Simulation summary

[r2SCAN+SOC] Cs2BaSn2Te4 (C2/m, No. 12): mean electron mass = 0.27 electron masses